Crystal & Space group & Case & Functional & Remark & Result \\
\hline
CuGaTeS & No. 9 & - & GGA-PBEsol & - & electron effective mass 0.08 electron masses \\
Ra4SrO5 & No. 87 & - & TPSS & doubtful: it includes the strain energy of another functional's geometry & formation energy -2.42 eV per atom \\
ZnCdSi2P3As & No. 1 & - & GGA-PBEsol & - & formation energy -0.22 eV per atom \\
YCuOTe & No. 129 & pressure: 5 GPa & HSE06+BSE & - & refractive index at 589 nm with excitons 3.153 \\